At the r2SCAN level, trigonal Al2Ni2Ge (P-3m1) shows an electron-phonon resistivity at 300 K of 8 uOhm cm.

At the r2SCAN level, L12 Pd3Ti shows an electron-phonon resistivity at 300 K of 13 uOhm cm.

According to r2SCAN, cubic AlCoSb (F-43m) has an electron-phonon resistivity at 300 K of 10 uOhm cm.

At the PBEsol level, rock-salt HfC (Fm-3m) shows an electron-phonon resistivity at 300 K of 13 uOhm cm. Experimentally, it has a resistivity of 45 μΩ cm (rock salt).

According to r2SCAN, hexagonal Ga2CdPt3 (P6/mmm) has an electron-phonon resistivity at 300 K of 10 uOhm cm.

At the PBEsol level, tetragonal PtCaSi3 (I4mm) shows an electron-phonon resistivity at 300 K of 22 uOhm cm.

According to PBEsol, tetragonal Al2Cd2La (I4/mmm) has an electron-phonon resistivity at 300 K of 25 uOhm cm.

According to r2SCAN, LiHg3 (P63/mmc) has an electron-phonon resistivity at 300 K of 30 uOhm cm.

According to PBEsol, orthorhombic Bi3Ba2 (Immm) has an electron-phonon resistivity at 300 K of 84 uOhm cm.

According to r2SCAN, KCu2BeS3 (Pmm2) has an electron-phonon resistivity at 300 K of 103 uOhm cm.

According to r2SCAN, Cu2TiGa (Fm-3m) has an electron-phonon resistivity at 300 K of 18 uOhm cm.

According to r2SCAN, LiHf2Re (Fm-3m) has an electron-phonon resistivity at 300 K of 21 uOhm cm.

At the r2SCAN level, AlB2-type LuB2 (P6/mmm) shows an electron-phonon resistivity at 300 K of 10 uOhm cm.

According to r2SCAN, CaMg2PdAg2 (P-3m1) has an electron-phonon resistivity at 300 K of 14 uOhm cm.

At the PBEsol level, CeOs2 (Fd-3m) shows an electron-phonon resistivity at 300 K of 95 uOhm cm.

According to r2SCAN, BaMg2GeSi (I4mm) has an electron-phonon resistivity at 300 K of 66 uOhm cm.